SiCl$_4$ on EtCp-precovered (1.9 nm⁻²) Ni/Si-terminated NiSi(111), cell cross-section 1.54 nm^2; RPBE//rev-vdW-DF2 (remark: the same calculation in rev-vdW-DF2 missed its lab check on clean surfaces; the clean surface's cell may differ in width); change in adsorbate binding energy from the clean surface (positive = weakened, negative = strengthened): -0.04 eV
AlH(CH3) adsorbed on Al/Sc-terminated Al3Sc(111) precovered with 8.6 CH3 per nm², 1.16 nm² cell; optB88-vdW//rev-vdW-DF2 (remark: the same calculation in rev-vdW-DF2 missed its lab check on clean surfaces; the layer rearranges into a higher form than its reference, and a lower one may exist; an adsorbed state may be short-lived); change in adsorbate binding energy from the clean surface (positive = weakened, negative = strengthened): 1.52 eV
additional O adatom on Ru(10$\bar{1}$5) already carrying 8.9 O atoms/nm², cell cross-section 1.69 nm^2; optB88-vdW//rev-vdW-DF2 (remark: the same calculation in rev-vdW-DF2 missed its lab check on clean surfaces; the layer rearranges into a lower form than its reference; the search may have missed a lower arrangement of the layer; the clean surface's cell may differ in width); change in adsorbate binding energy from the clean surface (positive = weakened, negative = strengthened): 1.09 eV
Ir(CH$_2$CHCH$_2$)$_3$ adsorbed on Ir(111) with an O precoverage of 7.4 nm⁻², cell cross-section 1.61 nm^2; rev-vdW-DF2 (remark: this method missed its lab check on clean surfaces; it binds differently on the clean surface); change in adsorbate binding energy from the clean surface (positive = weakened, negative = strengthened): 0.06 eV
WO$_2$Cl$_2$ on the Si-terminated tetragonal WSi$_2$(112) surface at an initial H coverage of 7.2 atoms/nm², cell cross-section 1.24 nm^2; RPBE//rev-vdW-DF2 (remark: the same calculation in rev-vdW-DF2 missed its lab check on clean surfaces; the layer rearranges into a higher form than its reference, and a lower one may exist; it may split as it lands); change in adsorbate binding energy from the clean surface (positive = weakened, negative = strengthened): 0.44 eV
SiHCl$_2$* on Co/Si-terminated CoSi(100) bearing 3.2 pre-adsorbed N,N′-dimethylacetamidinate (Me-amd) ligands per nm², 1.56 nm² cell, Me-amd: N,N'-dimethylacetamidinate; optB88-vdW//rev-vdW-DF2 (remark: the same calculation in rev-vdW-DF2 missed its lab check on clean surfaces; the layer has a lower arrangement that the search missed; the clean surface's cell may differ in width); change in adsorbate binding energy from the clean surface (positive = weakened, negative = strengthened): 0.70 eV
Al(CH3)3 adsorbed on Al-terminated RuAl(100) precovered with 1.9 chd per nm², 1.61 nm² cell, chd: 1,3-cyclohexadiene; rev-vdW-DF2 (remark: this method missed its lab check on clean surfaces; the clean surface's cell may differ in width); change in adsorbate binding energy from the clean surface (positive = weakened, negative = strengthened): -0.05 eV
SiH$_3$N(CH$_3$)$_2$ adsorbate on the Si-terminated (111) surface of CoSi$_2$ precovered with 4.0 C₅H₅ per nm², cell cross-section 1.49 nm^2; r²SCAN+rVV10//rev-vdW-DF2 (remark: the same calculation in rev-vdW-DF2 missed its lab check on clean surfaces; an adsorbed state may be short-lived; the layer has a lower arrangement that the search missed; the clean surface's cell may differ in width; it binds differently on the clean surface); change in adsorbate binding energy from the clean surface (positive = weakened, negative = strengthened): 0.59 eV
Ti(N(CH3)2)2Cl2 adsorbed on Si-terminated C54-TiSi2(111) precovered with 8.8 Si per nm², 1.82 nm² cell; optB88-vdW//rev-vdW-DF2 (remark: the same calculation in rev-vdW-DF2 missed its lab check on clean surfaces; the search may have missed a lower arrangement of the layer; the clean surface's cell may differ in width; it binds differently on the clean surface); change in adsorbate binding energy from the clean surface (positive = weakened, negative = strengthened): 0.80 eV
atomic Cl adsorbate on Si-terminated tetragonal MoSi$_2$(112) with a preadsorbed (CH$_3$)$_3$CN density of 2.4 per nm², cell cross-section 1.65 nm^2; r²SCAN+rVV10//rev-vdW-DF2 (remark: the same calculation in rev-vdW-DF2 missed its lab check on clean surfaces; the clean surface's cell may differ in width); change in adsorbate binding energy from the clean surface (positive = weakened, negative = strengthened): 0.04 eV
MoF5 adsorbed on Mo(110) precovered with 10.7 Si per nm², 1.12 nm² cell; rev-vdW-DF2 (remark: this method missed its lab check on clean surfaces; a ligand has nearly left the adsorbed molecule; an adsorbed state may be short-lived; it may split as it lands); change in adsorbate binding energy from the clean surface (positive = weakened, negative = strengthened): 1.56 eV
Al(CH3CH(CH2)CH3)3 adsorbed on Al/Ni-terminated NiAl(110) precovered with 2.4 Me-amd per nm², 1.64 nm² cell, Me-amd: N,N'-dimethylacetamidinate; RPBE//rev-vdW-DF2 (remark: the same calculation in rev-vdW-DF2 missed its lab check on clean surfaces; it may split as it lands; an adsorbed state may be short-lived; it binds differently on the clean surface); change in adsorbate binding energy from the clean surface (positive = weakened, negative = strengthened): 0.04 eV
Al(CH3)3 adsorbed on Al-terminated γ-TiAl(110) precovered with 8.8 CH3 per nm², 1.37 nm² cell; rev-vdW-DF2 (remark: this method missed its lab check on clean surfaces; the surface itself rearranges; an adsorbed state may be short-lived; it may split as it lands; the layer has a lower arrangement that the search missed; the search may have missed a lower arrangement of the layer; may include a further rebuilding of the surface; the layer is metastable; it binds differently on the clean surface); change in adsorbate binding energy from the clean surface (positive = weakened, negative = strengthened): 0.50 eV
Si2H6 adsorbed on Si-terminated MnP-type RhSi(011) (axes b < a < c) precovered with 4.4 CH2CHCH2 per nm², cell cross-section 1.58 nm^2; r²SCAN+rVV10//rev-vdW-DF2 (remark: the same calculation in rev-vdW-DF2 missed its lab check on clean surfaces; an adsorbed state may be short-lived; it binds differently on the clean surface); change in adsorbate binding energy from the clean surface (positive = weakened, negative = strengthened): 0.68 eV
IrCl(CO)3 adsorbed on Si-terminated IrSi(011) (axes b < a < c) precovered with 3.8 N(CH3)2 per nm², 1.57 nm² cell; optB88-vdW//rev-vdW-DF2 (remark: the same calculation in rev-vdW-DF2 missed its lab check on clean surfaces; it may split as it lands; an adsorbed state may be short-lived; it binds differently on the clean surface); change in adsorbate binding energy from the clean surface (positive = weakened, negative = strengthened): 0.62 eV
Al(CH$_3$)$_3$ adsorbate on Al-terminated Al$_3$Ti(110) bearing 6.4 I atoms nm⁻², cell cross-section 1.4 nm^2; rev-vdW-DF2 (remark: this method missed its lab check on clean surfaces; an adsorbed state may be short-lived; the layer has a lower arrangement that the search missed; it binds differently on the clean surface); change in adsorbate binding energy from the clean surface (positive = weakened, negative = strengthened): 0.43 eV